Within r2SCAN+rVV10, Zr(SCN)₂S (space group P1) is found to have a static dielectric constant of 25.3.
Mg3SiO4F2 (space group Pnma) was studied in DFT (r2SCAN), where its static dielectric constant equals 6.3.
Within DFT (r2SCAN), CsHfF₅ (space group P4/mmm) is found to have a static dielectric constant of 6.5.
KSrTaO₄ (space group P4/nmm) was studied in DFT (r2SCAN), where its static dielectric constant equals 33.9.